monoclinic zirconia (P21/c, no. 14), fluorine–fluorine complex (F_i–F_O), charge -1, spin 1/2, on the O site with 3 Zr at a mean 2.09 Å, about C1 symmetry, nucleus: F with 3 Zr at 2.24 to 2.52 Å, 1 F at 2.27 Å and 4 O at 2.36 to 2.54 Å, part of the defect, 2.52 Å from the atom with the most spin by HSE06 hybrid DFT (remark: in a test radical the isotropic part was over 25% off the all-electron value) -> principal fluorine-19 hyperfine coupling closest to zero 41.3 MHz, principal value of A(¹⁹F) with the second-largest magnitude 42.4 MHz, largest-magnitude ¹⁹F HFC tensor principal component 65.0 MHz, core contribution to the ¹⁹F Fermi-contact hyperfine coupling -2.11 MHz